Crystal; Space group; System; Functional; Remark; Result
α-alumina; -; interstitial Ru atom, charge +1, spin 1/2, about Ci symmetry, nucleus: O with 4 Al at 1.86 to 2.06 Å and 1 Ru at 2.23 Å, 2.23 Å from the atom with the most spin, mean of 2 alike; PBEsol on HSE06 geometries; the sign means little, as η is near 1; CQ(¹⁷O) 1.39 MHz
monoclinic HfO2; P21/c; Os on Hf's site, charge -3, spin 1/2, about C1 symmetry, nucleus: O with 3 Hf at 2.05 to 2.14 Å, 3.21 Å from the atom with the most spin; r²SCAN on HSE06 geometries; this charge is never the stable one; "CQ(¹⁷O) 0.82 MHz; net spin within the atom's Voronoi cell 0.006 electrons"
ordered Hf0.5Zr0.5O2; Pc; Ta–H defect pair (Ta(Hf)–H(i)), polar orthorhombic phase, Hf and Zr in alternate (001) planes, charge -1, spin 1/2, about C1 symmetry, nucleus: O with 1 Ta at 2.05 Å, 2 Zr at 2.05 to 2.13 Å and 1 H at 2.28 Å, 2.05 Å from the atom with the most spin; r²SCAN on HSE06 geometries; -; "CQ(¹⁷O) 2.41 MHz; net spin within the atom's Voronoi cell 0.052 electrons"
C-type yttrium oxide; -; F–N defect pair (F(O)–N(O)), charge +1, spin 1/2, about C1 symmetry, nucleus: O with 4 Y at 2.26 to 2.35 Å, 3.02 Å from the atom with the most spin; r²SCAN on HSE06 geometries; -; "CQ(¹⁷O) 0.81 MHz; net spin within the atom's Voronoi cell 0.038 electrons"
monoclinic ZrO2; P21/c; Cl on O's site next to F on O's site, charge -1, spin 1/2, on the O site with 3 Zr at a mean 2.09 Å and the O site with 3 Zr at a mean 2.09 Å, about C1 symmetry, nucleus: O with 4 Zr at 2.10 to 2.29 Å, 2.1 Å from the atom with the most spin; r²SCAN on HSE06 geometries; this charge is never the stable one; "CQ(¹⁷O) 0.41 MHz; net spin within the atom's Voronoi cell 0.067 electrons"
wurtzite ZnO; P63mc; Cu on Zn's site next to Sn on Zn's site, charge +2, spin 1/2, about C1 symmetry, nucleus: O with 1 Cu at 1.91 Å and 3 Zn at 1.97 to 2.00 Å, 1.91 Å from the atom with the most spin; r²SCAN on HSE06 geometries; -; "CQ(¹⁷O) -2.38 MHz; net spin within the atom's Voronoi cell 0.117 electrons"
rutile tin dioxide; P4_2/mnm; Mo substituting for Sn, charge +1, spin 1/2, about D2h symmetry, nucleus: O with 1 Mo at 1.99 Å and 2 Sn at 2.10 to 2.11 Å, 1.99 Å from the atom with the most spin, mean of 4 alike; r²SCAN on HSE06 geometries; -; "CQ(¹⁷O) 3.47 MHz; net spin within the atom's Voronoi cell 0.024 electrons"
MgO; Fm-3m; Ga on Mg's site next to N on O's site, charge -1, spin 1/2, about C4v symmetry, nucleus: O with 6 Mg at 2.08 to 2.14 Å, 4.91 Å from the atom with the most spin, mean of 4 alike; r²SCAN on HSE06 geometries; this charge is never the stable one; "CQ(¹⁷O) 0.36 MHz; net spin within the atom's Voronoi cell 0.002 electrons"
rutile TiO2; P42/mnm; Al on Ti's site next to F on O's site, charge -1, spin 1/2, about C1 symmetry, nucleus: O with 3 Ti at 1.88 to 2.03 Å, 2.03 Å from the atom with the most spin, mean of 2 alike; r²SCAN on HSE06 geometries; -; "CQ(¹⁷O) 1.20 MHz; net spin within the atom's Voronoi cell 0.010 electrons"
antiferrodistortive strontium titanate; -; Ir substituting for Ti, charge 0, spin 1/2, about C1 symmetry, nucleus: O with 1 Ti at 1.94 Å, 1 Ir at 1.97 Å and 2 Sr at 2.67 to 2.70 Å, 1.97 Å from the atom with the most spin, mean of 2 alike; r²SCAN on HSE06 geometries; some of the distortion may be the host's own; "CQ(¹⁷O) -4.64 MHz; net spin within the atom's Voronoi cell 0.077 electrons"
β-Ga2O3; C2/m; Cd on Ga's site, charge +1, spin 1, on the Ga site with 6 O at a mean 2.00 Å, about Cs symmetry, nucleus: O with 2 Ga at 1.83 Å and 1 Cd at 2.06 Å, 3.14 Å from the atom with the most spin; r²SCAN on HSE06 geometries; -; "CQ(¹⁷O) 7.85 MHz; net spin within the atom's Voronoi cell 0.154 electrons"
HfSiO4; I41/amd; La on Hf's site next to Si on Hf's site, charge -2, spin 1/2, about C1 symmetry, nucleus: O with 2 Si at 1.64 to 1.71 Å and 1 La at 2.46 Å, 1.71 Å from the atom with the most spin; r²SCAN on HSE06 geometries; -; "CQ(¹⁷O) -5.89 MHz; net spin within the atom's Voronoi cell 0.036 electrons"
zircon (ZrSiO4); -; La–H defect pair (La(Zr)–H(i)), charge -1, spin 1/2, about C1 symmetry, nucleus: O with 1 H at 0.99 Å, 1 Si at 1.68 Å, 1 Zr at 2.36 Å and 1 La at 2.57 Å, 2.36 Å from the atom with the most spin; PBEsol on HSE06 geometries; "this charge is never the stable one; the sign means little, as η is near 1"; CQ(¹⁷O) -5.74 MHz